DFT results

* interstitial O in amorphous InGaZnO4 of low density (4.75 g/cm³), at a site where it rests at charge 0 as a peroxide ion, with O bonded to In at 2.17 Å, In at 2.25 Å, and O bonded to Zn at 2.09 Å, In at 2.16 Å, Fermi level at the conduction band minimum, against ½O2: r²SCAN (remark: a learned potential made the glass; not checked against measurements, and a related check on crystals missed; one site in one model) formation energy (charge 0) 0.35 eV
* fluorine-on-oxygen substitutional defect in amorphous indium-gallium-zinc oxide (In:Ga:Zn molar ratio of 3:1:1), at an O site originally bonded to Zn at 1.91 Å, In at 2.02 Å, In at 2.03 Å, Fermi level at the conduction band minimum, against ½F2 and ½O2: DD-PBE0 (remark: a learned potential made the glass; not checked against measurements; one site in one model) formation energy (charge +1) -0.77 eV
* HCO on Ru(0001) precovered with 1.3 ethylbenzene molecules per nm², 1.59 nm² cell, PhEt: ethylbenzene: RPBE//rev-vdW-DF2 (remark: the same calculation in rev-vdW-DF2 missed its lab check on clean surfaces; an adsorbed state may be short-lived) formation energy (against CH4(g), H2O(g) and H2(g)) 1.77 eV
* interstitial O in amorphous In-Ga-Zn oxide (In:Ga:Zn = 2:3:1), at a site where it rests at charge 0 as a peroxide ion, with O bonded to In at 2.13 Å, In at 2.19 Å, and O bonded to Ga at 2.00 Å, Zn at 2.01 Å, Fermi level at the conduction band minimum, against ½O2: HISS (remark: a learned potential made the glass; not checked against measurements, and a related check on crystals missed; a single hole may be bound too weakly; one site in one model) formation energy (charge -1) 0.60 eV